DFT results

Calculations on MnWV4 [F-43m, cubic] with PBEsol (remark: without LO-TO splitting) yield an ω_max(Γ) of 449 cm⁻¹.

With HISS, we obtain for ZrHf2W [P4/mmm, tetragonal] a computed E_gap of 0.00 eV.

With LDA, we obtain for LiMoOsAl [F-43m, cubic] (-2.4% biaxial strain in the (001) plane) a density of states N(E) averaged over approximately E_F ± 0.2 eV of 0.130 states/eV per atom, a total energy per atom referenced to zero strain of 13.20 meV/atom and an avg. in-plane stress (+ = tension) of -6.386 GPa.

Calculations on chlorine monofluoride [P2_1/c, monoclinic] with PET-OMat-S+D3(BJ) (machine-learned potential) (remark: doubtful: it relaxed to a cell whose proportions differ from the given one's by over 8%) yield a minimum optical phonon frequency ω_min at the Γ point (imaginary modes negative) of 40.25 cm⁻¹.

With r²SCAN, we obtain for BaRhO6I [P312, trigonal] a minimum optical phonon frequency ω_min at the Γ point (imaginary modes negative) of 93.18 cm⁻¹, an average electronic part of the relative permittivity of 4.323, an isotropically averaged refractive index n(λ → ∞) of 2.079 and a birefringence (n_e − n_o) of -0.434.

Calculations on Na4H4TeS3 [P1, triclinic] with PBEsol (remark: doubtful) yield a static dielectric constant of 13.7.

With HSE06, we obtain for SrCu2Ga [R-3m, rhombohedral] (remark: doubtful: it includes the strain energy of another functional's geometry) an enthalpy of formation of -0.26 eV/atom.

With mBEEF, we obtain for K2SF4Cl2 [I4/m, tetragonal] (remark: doubtful) a CBM effective mass of 1.31 m_0.

With mBEEF, we obtain for cadmium tin arsenide [P-4m2, tetragonal] (-1.2% biaxial strain in the (001) plane) a computed E_gap of 0.00 eV. Experimentally, unstrained CdSnAs2 (chalcopyrite, I-42d) has a band gap of 0.26 eV (298 K).

With HSE06, we obtain for CoPt3Si8 [Pm-3m] (remark: without LO-TO splitting) an ω_max(Γ) of 439 cm⁻¹.

With r2SCAN-L, we obtain for ε-Cu3Sn [Pmmn, orthorhombic] (-0.8% biaxial strain in the (001) plane) a density of states N(E) averaged over approximately E_F ± 0.2 eV of 0.265 states/eV per atom.

With r2SCAN50, we obtain for Cs6AgAuO2 [P-6m2, hexagonal] a computed E_gap of 4.29 eV.